First-principles data

* rock-salt ScSb (Fm-3m), (001) surface, 14.7 Å film: PBE E_vac − EF 4.3 eV
* Mo4Se3Te5 (Cm), As substituting for Te (site 3 of 5), 10% As: r2SCAN computed largest gap near EF 0.265 eV, computed E_gap (HOMO-LUMO) 0.000 eV
* Pt2Ni, (0001) film, about 13 Å thick ({111} on the underlying cubic axes): PBE total magnetic moment per atom 0.5 μB per atom
* CaCo2P2 (I4/mmm, #139), (100) slab, 7.6 Å thick: r2SCAN computed band-gap energy 0.0 eV
* ordered HfSe1.75Te0.25 (Pm, #6), phosphorus on the selenium site (P_Se) (site 4 of 7), substituted fraction x = 1/14: PBE+D3(BJ) substitution energy 1.7 eV
* InGaS3 (R3c): r2SCAN average volume per atom 20 Å³ per atom
* CuPt-ordered GaAs0.5Sb0.5 (R3m, #160), (11-20) slab, 6.4 Å thick: PBE E_surf 0.5 J/m2
* InAl2N3 (Cm, #8): PBEsol D_calc 4.880 g cm⁻³, mean nearest-neighbor separation 1.931 Å, lattice parameter a 11.98 Å, length of lattice vector b 3.233 Å, unit cell dimension c 7.662 Å, β angle of the conventional unit cell 104.7 °
* baddeleyite (zirconia), (010) slab, 10.5 Å thick: revPBE electron affinity 1.5 eV; vs expt.: ZrO2 (phase not stated): electron affinity = 2.5 eV
* BiSb3Se4Te2 (Pm), sheet, 1 layer: HSE06@PBE electron affinity 4.5 eV
* NbW2CrP2 (P4mm, #99), (110) slab, 6.8 Å thick: PBE (remark: doubtful) mean nearest-neighbor separation 2.425 Å, film thickness (nucleus to nucleus) 5.553 Å, shortest interatomic contact 2.323 Å
* ordered PbS0.5Se0.5 (R-3m, #166): PBEsol computed E_gap (HOMO-LUMO) 0.167 eV
* ordered In0.5Ga0.5As0.5P0.5 (Pmc2_1, #26), (010) slab, 7.2 Å thick: PW91 (remark: doubtful: it includes the strain energy of another functional's geometry) E_surf 0.5 J/m2
* Sr2CuO2I2 (I4/mmm, #139), two-dimensional crystal, 2L: PBE+D3(BJ) energy of cleavage 0.4 J/m2
* Hg3SeTe2 (I-4m2, #119): PBEsol enthalpy of formation -0.1 eV per atom
* 3C-gallium phosphide, (110) slab, 9.6 Å thick: PBEsol ionization potential (IP) 5.3 eV; vs expt.: ionisation energy = 5.98 eV (single crystal, (110) face, 1x1 surface)
* BaCO3 (barium carbonate) (Pnma, #62), (001) slab, 8.9 Å thick: PBE+D3 (remark: doubtful: it includes the strain energy of another functional's geometry) E_surf 0.7 J/m2
* Sn2Si3CGe4 (Cm, #8): PET-OMat-S (machine-learned potential) enthalpy of formation 0.2 eV per atom
* LaCrAsS (P4/nmm, #129), neutral antisite arsenic on the chromium sublattice (As_Cr), 32-atom cell, μi = μi(pure element): PBEsol formation energy E_f 0.7 eV
* YIn2N3 (Immm, #71), (010) slab, 9.6 Å thick: SCAN ionization potential (IP) 4.1 eV
* MnP-type zirconium monotelluride (Pnma, #62), (100) slab, 7.4 Å thick: PBE E_vac − EF 4.5 eV
* Pt3SSe5 (P31m, #157): LDA (remark: doubtful: it includes the strain energy of another functional's geometry) enthalpy of formation -0.4 eV per atom
* Ti4C3N (Pm-3m), neutral N vacancy, 32-atom cell, from the pure elements: PBE (remark: doubtful: it includes the strain energy of another functional's geometry) formation energy E_f 3.0 eV
* ZrTiSi2 (Pmn21), (010) surface, 13.5 Å film: r2SCAN E_surf 2.5 J/m2